Computed values

With HSE06, we obtain for tetragonal AuInSc₂ (P4/mmm) (under 0.5 GPa) a density of states within about 0.2 eV of the Fermi energy of 0.392 states/eV per atom.

With r²SCAN+SOC, we obtain for tetragonal Mo₂ScSi₂ (P4/mbm) a density of states within about 0.2 eV of the Fermi energy of 0.678 states/eV per atom.

With LDA, we obtain for Ta3Ni (P4/mmm) a density of states within about 0.2 eV of the Fermi energy of 0.992 states/eV per atom and a mean Fermi speed of 3.803 10⁵ m/s.

With r²SCAN+SOC, we obtain for orthorhombic CNZr₂ (Pnnm) a density of states within about 0.2 eV of the Fermi energy of 0.314 states/eV per atom.

With HSE06, we obtain for orthorhombic AgCu₂Ir (Pmmm) a density of states within about 0.2 eV of the Fermi energy of 0.567 states/eV per atom and a mean Fermi speed of 5.365 10⁵ m/s.

With PBEsol, we obtain for monoclinic Ag₂SeTe₂ (C2/m) (applied [100]–[010] shear of +3.6%) a density of states within about 0.2 eV of the Fermi energy of 0.545 states/eV per atom, an elastic strain energy of 0.107 meV/atom and a shear stress of 0.058 GPa.

With PBEsol, we obtain for BaAuInGe2 (I-4m2) (on the lattice of BaAuAgGe2) a density of states within about 0.2 eV of the Fermi energy of 0.234 states/eV per atom, an unscreened plasma energy averaged over polarisation directions of 3.845 eV, an in-plane Drude plasma frequency of 3.982 eV, a free-carrier plasma energy in the c direction of 3.553 eV, a bulk resistivity × MFP, directional mean of 27.26 10⁻¹⁶ Ω m² and a ρ_0λ within the basal plane of 25.19 10⁻¹⁶ Ω m².

With PBEsol+SOC, we obtain for tetragonal MoSi₆Zr (P4/mmm) a density of states within about 0.2 eV of the Fermi energy of 0.641 states/eV per atom, a largest local spin magnetic moment μ_spin of 0.218 μB and a largest orbital moment magnitude on any atom of 0.008 μB.